DFT results

We ran PBE on a (001) slab of S (space group Pm-3m) (5.1 Å thick) and found that its computed band-gap energy is 0.00 eV. Measurements on bulk S (Fddd) find a band gap of 2.65 eV (298 K).